{"compound": "K4Er3ScO8", "space_group": "No. 166", "system": "point defect Er_{Sc}, growth conditions most conducive to defect formation", "method": "r²SCAN with HSE06 band edges", "remark": "Its formation energy is below zero at every Fermi level, so either the crystal takes up this defect in bulk, or a competing phase that would limit it isn't listed", "charge-state 0 formation energy (E_F at the VB maximum) [eV]": -0.12}
{"compound": "MgCd2Se2S", "space_group": "Cmc21", "system": "Al on Mg's site, in the growth that favours it most", "method": "r²SCAN+rVV10 with HSE06 band edges", "charge-state +1 formation energy (E_F at the VB maximum) [eV]": -1.92, "charge-state 0 formation energy (E_F at the VB maximum) [eV]": 0.51}
{"compound": "β-La2WO6", "space_group": "No. 19", "system": "point defect O_{i}, growth conditions most conducive to defect formation", "method": "r²SCAN with HSE06 band edges", "remark": "further charges may be stable", "charge-state +2 formation energy (E_F at the VB maximum) [eV]": -0.69, "charge-state +1 formation energy (E_F at the VB maximum) [eV]": 0.66, "charge-state 0 formation energy (E_F at the VB maximum) [eV]": 1.84, "charge-state -2 formation energy (E_F at the VB maximum) [eV]": 6.60}
{"compound": "Ba2Ge", "space_group": "No. 62", "system": "point defect V_{Ba}, 4c site (0.02, 0.25, 0.17), most favorable growth conditions for this defect", "method": "r²SCAN with HSE06 band edges", "charge-state +2 formation energy (E_F at the VB maximum) [eV]": 2.12, "charge-state 0 formation energy (E_F at the VB maximum) [eV]": 1.60, "charge-state -1 formation energy (E_F at the VB maximum) [eV]": 1.61, "charge-state -2 formation energy (E_F at the VB maximum) [eV]": 1.63}
{"compound": "ordered AlSb0.5As0.5", "space_group": "No. 115", "system": "point defect H_{i}, growth conditions most conducive to defect formation", "method": "r²SCAN+rVV10 with HSE06 band edges", "charge-state +1 formation energy (E_F at the VB maximum) [eV]": 1.32, "charge-state 0 formation energy (E_F at the VB maximum) [eV]": 2.04, "charge-state -1 formation energy (E_F at the VB maximum) [eV]": 2.44}
{"compound": "Zn2Si2SbAs3", "space_group": "No. 5", "system": "point defect As_{Sb}, growth conditions most conducive to defect formation", "method": "r²SCAN with HSE06 band edges", "remark": "Its formation energy is below zero at every Fermi level, so either the crystal takes up this defect in bulk, or a competing phase that would limit it isn't listed", "charge-state 0 formation energy (E_F at the VB maximum) [eV]": -0.22}
{"compound": "LaMg3Bi3", "space_group": "No. 148", "system": "point defect C_{Bi}, growth conditions most conducive to defect formation", "method": "r²SCAN+rVV10 with HSE06 band edges", "charge-state 0 formation energy (E_F at the VB maximum) [eV]": 2.81, "charge-state -1 formation energy (E_F at the VB maximum) [eV]": 2.82}
{"compound": "HgCdSeS", "space_group": "No. 160", "system": "point defect H_{i}, growth conditions most conducive to defect formation", "method": "r²SCAN+rVV10 with HSE06 band edges", "charge-state +1 formation energy (E_F at the VB maximum) [eV]": 0.42, "charge-state 0 formation energy (E_F at the VB maximum) [eV]": 1.11}
{"compound": "SrLaAgSe2S", "space_group": "No. 63", "system": "point defect Cd_{Ag}, growth conditions most conducive to defect formation", "method": "r²SCAN+rVV10 with HSE06 band edges", "remark": "further charges may be stable", "charge-state +1 formation energy (E_F at the VB maximum) [eV]": -0.29}
{"compound": "Cu2HgGeSeS3", "space_group": "No. 8", "system": "point defect N_{Se}, growth conditions most conducive to defect formation", "method": "r²SCAN with HSE06 band edges", "charge-state 0 formation energy (E_F at the VB maximum) [eV]": 3.25, "charge-state -1 formation energy (E_F at the VB maximum) [eV]": 3.29}
{"compound": "Mg2Al2Se5", "space_group": "No. 164", "system": "point defect V_{Se}, 1a site (0, 0, 0), most favorable growth conditions for the defect", "method": "r²SCAN+rVV10 with HSE06 band edges", "remark": "further charges may be stable", "charge-state +2 formation energy (E_F at the VB maximum) [eV]": -1.28}
{"compound": "kesterite CZTS", "system": "point defect V_{S}, growth conditions most conducive to defect formation", "method": "r²SCAN with HSE06 band edges", "remark": "further charges may be stable", "charge-state 0 formation energy (E_F at the VB maximum) [eV]": 1.12}
{"compound": "AuAlSe2", "space_group": "Ibam", "system": "Si on Al's site, in the growth that favours it most", "method": "r²SCAN+rVV10 with HSE06 band edges", "charge-state +1 formation energy (E_F at the VB maximum) [eV]": 0.58, "charge-state 0 formation energy (E_F at the VB maximum) [eV]": 1.78, "charge-state -1 formation energy (E_F at the VB maximum) [eV]": 3.05}
{"compound": "KCdSb", "space_group": "P4/nmm", "system": "O on Sb's site, in the growth that favours it most", "method": "r²SCAN+rVV10 with HSE06 band edges", "charge-state +1 formation energy (E_F at the VB maximum) [eV]": 1.51, "charge-state 0 formation energy (E_F at the VB maximum) [eV]": 1.88, "charge-state -1 formation energy (E_F at the VB maximum) [eV]": 2.40}
{"compound": "BaY2Si2O7F2", "space_group": "No. 2", "system": "point defect Al_{Si}, Wyckoff 2i, x = 0.27, y = 0.93, z = 0.22, growth conditions giving the defect its lowest formation energy", "method": "r²SCAN with HSE06 band edges", "remark": "further charges may be stable", "charge-state 0 formation energy (E_F at the VB maximum) [eV]": 1.78, "charge-state -1 formation energy (E_F at the VB maximum) [eV]": 3.23}
{"compound": "pyrite-type platinum diarsenide", "system": "point defect Te_{As}, growth conditions most conducive to defect formation", "method": "r²SCAN with HSE06 band edges", "remark": "further charges may be stable", "charge-state +1 formation energy (E_F at the VB maximum) [eV]": 0.12, "charge-state 0 formation energy (E_F at the VB maximum) [eV]": 0.72}